a-GaZnO (Ga:Zn = 5:1), O atom (bonded to 2 Ga and 1 Zn; 3.24 Å from the defect) at an O vacancy (charge 0; the missing O was bonded to 2 Ga and 1 Zn; nearest metals Ga at 1.3 Å, Zn at 1.8 Å, Ga at 2.4 Å, Ga at 2.9 Å and Zn at 3.5 Å)
functional: r2SCAN
remark: not checked against measurements; a learned potential made the glass; with the core hole its sign may differ
initial-state O 1s core-level binding energy shift relative to the O average in the defect-free film: -0.36 eV
initial-state O 1s core-level binding energy shift relative to the same atom in the defect-free structure: 0.05 eV